Simulation summary

Compound; System; Functional; Remark; Result
process HOCl + GeH(GeH3)3 → HCl + GeH(GeH3)2(OGeH3) in the aqueous phase; 1 M undissociated species in pure water, implicit solvent only; PBE0-D3(BJ)/SMD//B3LYP-D4; checked against only a few measurements; free energy of reaction ΔG_r (T = 25 °C) -235.7 kJ/mol
process HF + SiH3(NH2) → SiH2F(NH2) + H2 in the aqueous phase; 1 M undissociated species in pure water, implicit solvent only; DLPNO-CCSD(T)/CBS//B3LYP-D4 plus ωB97M-V/SMD solvation; "checked against only a few measurements; the continuum hydrates HF too weakly"; free energy of reaction ΔG_r (T = 25 °C) -120.0 kJ/mol
process HCl + Zn(OH)(TeH)(H2O)2 → ZnCl(OH)(H2O)2 + TeH2 in the aqueous phase; 1 M undissociated species in pure water, implicit solvent only; LC-ωPBE-D3(BJ)/SMD//B3LYP-D4; checked against only a few measurements; free energy of reaction ΔG_r (T = 25 °C) -32.4 kJ/mol
aqueous reaction H3PO4 + In(OH)2(NHInCl2(H2O))(H2O) → P(O)(OH)2(OInCl2(H2O)) + In(OH)2(NH2)(H2O); 1 M undissociated species in pure water, implicit solvent only; r2SCAN-D4/SMD//B3LYP-D4; checked against only a few measurements; free energy of reaction ΔG_r (T = 25 °C) -28.2 kJ/mol
the aqueous reaction H3PO4 + Ge(OH)3(NHGeF3) → P(O)(OH)2(OGeF3) + Ge(OH)3(NH2); undissociated molecules at 1 mol/L in pure water, no explicit solvent; ωB97M-V/SMD//B3LYP-D4; checked against only a few measurements; "free energy of reaction ΔG_r (T = 25 °C) 20.4 kJ/mol; electronic energy difference ΔE_el (products minus reactants) 19.9 kJ/mol"
reaction H2O + Si(OH)3(Ge(GeH3)3) → Si(OH)4 + GeH(GeH3)3 in aqueous solution; 1 M undissociated species in pure water, implicit solvent only; r2SCAN-D4/SMD//B3LYP-D4; checked against only a few measurements; free energy of reaction ΔG_r (T = 25 °C) -98.6 kJ/mol
reaction H2O + Si(OH)3(Si(GeH3)2(SiH3)) → Si(OH)4 + SiH(GeH3)2(SiH3) in aqueous solution; 1 M undissociated species in pure water, implicit solvent only; ωB97M-V/SMD//B3LYP-D4; checked against only a few measurements; "free energy of reaction ΔG_r (T = 25 °C) -114.5 kJ/mol; electronic energy difference ΔE_el (products minus reactants) -93.0 kJ/mol"
process H2O2 + GeF2(OH)(SiH3) → H2O + GeF2(OH)(OSiH3) in the aqueous phase; 1 M undissociated species in pure water, implicit solvent only; ωB97M-V/C-PCM//B3LYP-D4; checked against only a few measurements; free energy of reaction ΔG_r (T = 25 °C) -417.1 kJ/mol